[DFT (PBEsol)] NiBaO3 (space group P63mc), (11-20) facet, 5.6 Å thick film: surface energy σ = 0.86 J m-2